4H-SiC (space group P63mc), V(Si)-V(C) pair, 4H polytype, charge +1, spin 3/2, on the hexagonal site of C and the hexagonal site of Si, about C3v symmetry, nucleus: C with 3 Si at 1.84 to 1.85 Å, with the most spin, mean of 3 alike
functional: HSE06
remark: a state with opposed spins is lower; not HSE06's ground state
carbon-13 contact hyperfine coupling: 34.9 MHz
¹³C anisotropic hyperfine parameter b (A∥ = a + 2b): 21.3 MHz
local spin population from Voronoi analysis: 0.766 electrons
atomic s spin population ρs (PAW sphere): 0.027 electrons
p contribution to the site's PAW-sphere spin magnetisation: 0.362 electrons